Simulation summary

ordered Sn$_{0.25}$Ge$_{0.75}$O$_2$ (space group Immm, no. 71), F$_{O}$ center, on the 4j site with fractional coordinates 0.5, 0, 0.31 by HSE06 (remark: further charges may be stable) → transition level above valence band (+1/0) 3.28 eV, transition level below conduction band (+1/0) 0.02 eV
HfSnO4 (space group Cmmm), Er on Hf's site by r2SCAN with HSE06 band edges (remark: further charges may be stable) → unpaired electrons outside 4f shells (charge 0) 1, unpaired electrons outside 4f shells (charge -1) 0.00
CaBr2·6H2O (space group P321), Se on Br's site by DD-RSH-CAM → transition level above valence band (+1/0) 2.84 eV, transition level below conduction band (+1/0) 4.67 eV, transition level above valence band (0/-1) 3.76 eV, transition level below conduction band (0/-1) 3.75 eV
α-tin(II) oxide, F$_{O}$–Ga$_{Sn}$ by HSE06 → binding energy (positive if they attract) (F_O(+1) + Ga_Sn(+1) → F_O–Ga_Sn(+2)) 0.48 eV, binding energy (positive if they attract) (F_O(+1) + Ga_Sn(-1) → F_O–Ga_Sn(0)) 0.45 eV
BaCaMgSbP (space group Cmc2$_1$, no. 36), V$_{Sb}$ center, in the growth regime where the defect forms most readily by r2SCAN+rVV10 with HSE06 band edges (remark: further charges may be stable) → formation energy with Fermi level in mid gap 0.86 eV
stannite Cu2ZnGeS4 (space group I-42m), Ge on Zn's site, in the growth that favours it most by r2SCAN with HSE06 band edges (remark: further charges may be stable) → formation energy with Fermi level at valence band top (charge +2) 0.12 eV, formation energy with Fermi level at valence band top (charge +1) 0.49 eV, formation energy with Fermi level at valence band top (charge 0) 1.11 eV
Ba3S4I2 (space group C2/c), (001) surface, ending in half a plane of S over I, S, 3 Ba, S, I and 2 S, from the bulk band edges by r2SCAN+rVV10 → electron affinity 3.46 eV
Cs$_2$SnSe$_2$S (space group C2/m, no. 12) by r2SCAN+rVV10 → computed least direct gap 2.39 eV, computed band gap with spin-orbit coupling 2.39 eV
K$_3$AuSn$_4$(010) surface (space group Pmmn, no. 59), K-terminated, with Sn beneath by r2SCAN (remark: The ionisation energy lies outside the usual range, so it may be wrong) → surface energy 0.25 J/m2
monoclinic hafnium(IV) oxide, Lu$_{Hf}$–Ti$_{Hf}$ by HSE06 (remark: shallow levels aren't counted) → highest stable charge 2 e, lowest stable charge -3 e
Ba$_3$Ga$_4$O$_9$(100) surface (space group P$\bar{1}$, no. 2), O-terminated, with Ba, Ba, O and O beneath, from the bulk band edges by HSE06 → ionization energy 5.77 eV
double perovskite Sr$_2$CoNbO$_6$(100) surface (space group Fm$\bar{3}$m, no. 225), Sr$_2$O$_2$-terminated, with CoNbO$_4$ beneath and, on the other side, CoNbO$_4$-terminated, with Sr$_2$O$_2$ beneath by r2SCAN+U → mean surface energy 1.39 J/m², filled surface states above valence top 0.79 eV, mean tensile surface stress averaged over directions 2.4 N/m
AgZn$_2$GaO$_4$(001) surface (space group I$\bar{4}$2m, no. 121), terminated by half a plane of Zn, with 2 O beneath, from the bulk band edges by r2SCAN → electron affinity 4.97 eV
YIn$_3$S$_6$ (space group P2$_1$/m, no. 11), Mg$_{In}$ center, crystallographic site 2e, x/a = 0.6, y/b = 0.25, z/c = 0.17 by r2SCAN with HSE06 band edges → transition level above valence band (+1/0) 0.14 eV, transition level below conduction band (+1/0) 1.83 eV, transition level above valence band (0/-1) 0.30 eV, transition level below conduction band (0/-1) 1.68 eV
Cu2HgGe0.733Sn0.267S4 (space group I-42m), random alloy by r2SCAN → mixing energy 2.2 meV/atom, interaction parameter 0.089 eV per shared site, density 5.54 g/cm³, volume above Vegard's law 0.0 %
IrF4 (space group Fdd2), (110) surface, ending in half a plane of F over half a plane of F and F, from the bulk band edges by r2SCAN → ionization energy 7.82 eV